BiSbS3 in C2/m; r2SCAN+rVV10 (remark: elastically unstable); elastic constant (C46) -4.3 GPa